{"formula": "EtSH adsorbed on Si(100)-(2×1), with one Cl on each dimer atom", "case": "coverage 0.85 per nm², intact", "xc": "HSE06-D3//r²SCAN+rVV10", "remark": "not checked against measurements", "energy of adsorption, negative when adsorption is favorable [eV]": -0.29}
{"formula": "PH3 on α-quartz SiO2(0001) with 9.7 geminal silanols per nm²", "case": "molecularly adsorbed at 0.70 per nm²", "xc": "RPA+rSE@PBEsol//r²SCAN+rVV10", "remark": "not checked against measurements", "energy of adsorption, negative when adsorption is favorable [eV]": -0.22}
{"formula": "GaCl3 adsorbed at the fluorinated (0001) face of α-Al2O3, 15.3 bridging F per square nanometre", "case": "molecularly adsorbed at 0.73 per nm²", "xc": "rev-vdW-DF2//r²SCAN+rVV10", "remark": "not checked against measurements; counts from the monomer, though the vapour can be largely dimers", "energy of adsorption, negative when adsorption is favorable [eV]": -0.31}
{"formula": "tBuCOOH adsorbed on hydroxylated monoclinic HfO2(-111), with 2.3 terminal OH and 2.3 bridging OH per nm²", "case": "coverage 0.76 per nm², intact", "xc": "RPBE-D3//r²SCAN+rVV10", "remark": "not checked against measurements; at best metastable, as a reacted form is lower in r2SCAN+rVV10", "energy of adsorption, negative when adsorption is favorable [eV]": -1.36}
{"formula": "Mo(110) with adsorbed CH3", "xc": "r²SCAN+rVV10//rev-vdW-DF2", "remark": "the same calculation in rev-vdW-DF2 missed its lab check", "E_ad (negative = bound) [eV]": -2.65, "ΔE_form (ref. CH4(g) and H2(g)) [eV]": -0.30}